* ZnNb3 [#221]: LDA energy of formation 0.03 eV/atom
* YGeNO2 [#74]: BEEF-vdW energy of formation -1.77 eV/atom
* SnNb2S3Se3 [#156]: r²SCAN+D3(BJ) energy of formation -0.87 eV/atom
* AuLaS2 [#58]: r²SCAN+D3(BJ) (remark: doubtful: it includes the strain energy of another functional's geometry) energy of formation -1.65 eV/atom
* AgYCaSrSe4 [#10]: rev-vdW-DF2 energy of formation -1.64 eV/atom
* Zr3NbN4 [Pm-3m]: RPA@r²SCAN energy of formation -1.64 eV/atom
* Cd2Li2Na2Se3S [#5]: PET-MAD-S 1.6 (machine-learned potential) energy of formation -1.06 eV/atom
* post-perovskite magnesium metagermanate: MACE-MPA-0+D3(BJ) (machine-learned potential) energy of formation -2.26 eV/atom; vs measured: MgGeO3 (phase not stated): formation enthalpy = -1208.3 kJ/mol (298 K)
* In2WO6 [P-31m]: HSE06 energy of formation -1.74 eV/atom
* AgLi7O4 [#215]: PBEsol energy of formation -1.56 eV/atom
* NbScCa2O6 [#225]: PBEsol energy of formation -3.10 eV/atom
* Sn2PbSi [P3m1]: r²SCAN+SOC energy of formation 0.21 eV/atom
* Sc2Si3 [#44]: PBEsol energy of formation -0.61 eV/atom
* VTaNbC3 [P-3m1]: HSE06 energy of formation -0.63 eV/atom
* Al3CuPd2 [#164]: PBEsol energy of formation -0.69 eV/atom
* SrTiSb [I4/mmm]: MACE-MPA-0 (machine-learned potential) energy of formation -0.58 eV/atom